Simulation summary

tetragonal LaCoNb2O7Br (space group No. 123) by AM05 → magnetic moment 0.25 μB per atom